First-principles data

orthorhombic InNi₂Lu₂ [Cmmm, orthorhombic], a < b setting by r²SCAN (remark: not checked against measurements) => aa component of the squared intraband plasma frequency, (ħω_p,aa)² 30.7 eV², ħ²ω_p² (Drude, E ∥ b) 8.66 eV², (ħω_p,c)² 28.7 eV²